Simulation summary

When ZnSn3O4 in P4mm is calculated with r2SCAN+rVV10 (remark: doubtful), the average electron effective mass is 0.52 m_0.

We ran PBE+D3 on MgZnO2 in P3m1, no. 156 (uniaxially strained by +1.5% along [0001]) and found that its average electron effective mass is 0.27 m_0.

We ran WC on InGaAl2N4 in Pm, no. 6 (-1% (001) biaxial strain) and found that its average electron effective mass is 0.21 m_0.

When GaAl2Sb3 in Imm2, no. 44 (uniaxially strained by +2.25% along [010]) is calculated with AM05, the average electron effective mass is 0.05 m_0.

We ran PW91 on InAl3O6 in Cm, no. 8 (-0.5% (001) biaxial strain) and found that its average electron effective mass is 0.34 m_0.

When TiCl4 (tetrachlorotitanium) in P2/c, no. 13 (in the unit cell of ZrCl4) is calculated with PBE+D3(BJ) (remark: doubtful), the average electron effective mass is 5.70 m_0.

When GeBi3SbTe7 in P3m1, no. 156 is calculated with vdW-DF2, the average electron effective mass is 0.12 m_0.

We ran GFN1-xTB (tight binding) on HfGeSi4N8 in Pm, no. 6 (+1.2% (001) biaxial strain) (remark: doubtful) and found that its average electron effective mass is 3.39 m_0.

When BaB2ZrO6 in R-3, no. 148 (+2% (0001) biaxial strain) is calculated with r2SCAN meta-GGA, the average electron effective mass is 1.08 m_0.

We ran r2SCAN+rVV10 on MgPbO3 in R3c, no. 161 and found that its average electron effective mass is 0.29 m_0.

We ran DFT (PBE) on In2GeSiO7 in Cm, no. 8 (+3% biaxial strain in (001), no Poisson relaxation) and found that its average electron effective mass is 0.26 m_0.

We ran DFT (PBE) on Ag2PbO2 (silver plumbite) in C2/c, no. 15 (-4.5% (001) biaxial strain) and found that its average electron effective mass is 0.50 m_0.

When Zn2SSe in P3m1, no. 156 (-2.4% (0001) biaxial strain) is calculated with DFT (PBEsol), the average electron effective mass is 0.13 m_0.

When pyrargyrite (silver orthothioantimonite) in R3c, no. 161 (under 1 GPa) is calculated with DFT (PBE), the average electron effective mass is 0.42 m_0.

When Hg2FI in I4mm, no. 107 is calculated with r2SCAN meta-GGA, the average electron effective mass is 0.70 m_0.

We ran DFT (PBE) on MgInAlO4 in R3m, no. 160 and found that its average electron effective mass is 0.30 m_0.

We ran DFT (PBE) on ScAlN2 in Cm and found that its average electron effective mass is 1.18 m_0.

We ran optB88-vdW on SrPbTi2O6 in P4/mmm, no. 123 and found that its average electron effective mass is 0.64 m_0.

We ran DFT (PBEsol) on ZrTiO4 (zirconium titanate) in Cmmm, no. 65 (+1% biaxial strain in (001), no Poisson relaxation) (remark: doubtful: the result may have an error that comes from the set-up or the analysis) and found that its average electron effective mass is 0.97 m_0.

We ran DFT (PBE) on Ba2LaTaO6 in R-3, no. 148 (+3% (0001) biaxial strain) and found that its average electron effective mass is 0.76 m_0.

In experiments on SiO2 (amorphous), the electron mass is 0.5 m_e (film, tunnelling effective mass, thermally grown thin oxide, Fowler-Nordheim tunnelling). We ran DFT (PBEsol) on SiO2 (silicon(IV) oxide) in C2/c, no. 15 (-2.25% (001) biaxial strain) and found that its average electron effective mass is 0.77 m_0.

We ran DFT-LDA on Ca2PbSnF8 in P4mm and found that its average electron effective mass is 0.64 m_0.

When Y2TaNbO8 in P2 (at 8 GPa) is calculated with DFT (PBEsol) (remark: doubtful: the k-points may have missed a band edge, or a crossing of bands), the average electron effective mass is 3.04 m_0.

When ScHf2TaO8 in I-4, no. 82 is calculated with DFT (PBEsol), the average electron effective mass is 1.70 m_0.